Computed values

Crystal, Space group, System, Method, Result
Sc3O, P63/mcm, "neutral C interstitial, 24-atom cell", HISS, electronic DOS in a window of about ±0.4 eV centered on the Fermi energy 0.647 states/eV per atom
Sn4AsTe7, P-3m1, "S substituting for Te (site 4 of 4), 1 in 21", DFT-HSE06, electronic DOS in a window of about ±0.4 eV centered on the Fermi energy 0.379 states/eV per atom
SrLa2Ag6, "P6/mmm, No. 191", -, rMS-RPBEl, electronic DOS in a window of about ±0.4 eV centered on the Fermi energy 0.637 states/eV per atom
Y8ZnAs3Te4, R-3m, "Al substituting for As, 1 in 6", r2SCAN+rVV10, electronic DOS in a window of about ±0.4 eV centered on the Fermi energy 0.415 states/eV per atom
Ti2Pt, "I4/mmm, No. 139", "neutral N interstitial, supercell size: 27 atoms", r2SCAN+rVV10, electronic DOS in a window of about ±0.4 eV centered on the Fermi energy 0.690 states/eV per atom
Ta2Ti2Mo5, "Fmm2, No. 42", -, DFT-PBEsol, electronic DOS in a window of about ±0.4 eV centered on the Fermi energy 0.953 states/eV per atom; mixing enthalpy with respect to Fmmm Ti4Mo5 and Fmmm Ta4Mo5 3.427 meV atom⁻¹
Sn3PtS5Te3, "Cm, No. 8", "Al at the Sn position (site 1 of 3), 1 in every 6 substituted", r2SCAN+D3(BJ), electronic DOS in a window of about ±0.4 eV centered on the Fermi energy 0.127 states/eV per atom
FeCo2Ga, "Fm-3m, No. 225", "Ag at the Co position, 1 in every 16 substituted", DFT (LDA), electronic DOS in a window of about ±0.4 eV centered on the Fermi energy 0.771 states/eV per atom; spin polarisation near the Fermi level -41.35 %; total magnetization of the cell 38.97 Bohr magnetons; highest spin magnetic moment among all atomic sites 2.680 Bohr magnetons